DFT results

We ran DFT-r2SCAN on lanthanum lutetium oxide (110) [Pnma] and found that its surface energy σ is 1.4 J m-2.
When arsenopyrite-type rhodium diphosphide (100) is calculated with DFT-r2SCAN, the surface energy σ is 1.2 J m-2.
We ran r²SCAN+rVV10 on the (311) surface of Nb3Zn3N [Fd-3m] and found that its surface energy σ is 2.6 J m-2.
When the (10-10) surface of 4H-Ag [P63/mmc] is calculated with DFT-r2SCAN, the surface energy σ is 1.0 J m-2. As measured, Ag (Fm-3m) has a mean surface energy of 1.14 J/m² (crystal-vapor).
We ran DFT (LDA) on the (211) surface of ZrOs [Pm-3m] and found that its surface energy σ is 2.9 J m-2.
We ran DFT-r2SCAN on the (110) surface of Sc4ZrV23Ge24 [C2] and found that its surface energy σ is 1.8 J m-2.
When ScFeCo2 (10-14) [R-3m] is calculated with DFT-r2SCAN, the surface energy σ is 2.2 J m-2.
When Zr3N2 (10-10) [R-3c] is calculated with DFT-r2SCAN, the surface energy σ is 2.3 J m-2.